First-principles data

Within HSE06, SnTiO3 (Imma) is found to have a computed minimum direct energy gap of 1.542 eV.
Within HSE06@PBE, ordered W0.5Mo0.5SeTe (P-6m2) is found to have a computed minimum direct energy gap of 1.161 eV.